Simulation summary

a-InGaZnO4 (cooling rate 270 K/ps), Zn atom (bonded to 4 O; 2.97 Å from the defect) at an O vacancy (charge +2; the missing O was bonded to 1 In and 2 Ga; nearest metals Ga at 2.1 Å, In at 2.2 Å, Ga at 2.4 Å, Zn at 3.0 Å and Ga at 3.0 Å) / DFT-r2SCAN (remark: such values missed their lab check; a learned potential made the glass; includes a lasting rearrangement of the glass) / ⁶⁷Zn quadrupole coupling C_Q (eQV_zz/h) 9.7 MHz / quadrupolar asymmetry parameter ηQ 0.81